According to r2SCAN, a freestanding nanowire (growth direction [001], diameter 0.41 nm) of HfSi2 in #63 (3 atoms per unit cell, composition HfSi2) has a broken-bond fraction of the ideal bulk-truncated structure (bulk bonds ≤ 3.23 Å) of 62 % and a fraction of undercoordinated atoms in the ideal bulk-cut structure of 100 %.
At the r2SCAN level, a freestanding nanowire (growth direction [010], diameter 0.93 nm) of Ru2Si in #62 (21 atoms per unit cell, composition Ru14Si7) shows a broken-bond fraction of the ideal bulk-truncated structure (bulk bonds ≤ 2.94 Å) of 28 % and a fraction of undercoordinated atoms in the ideal bulk-cut structure of 76 %.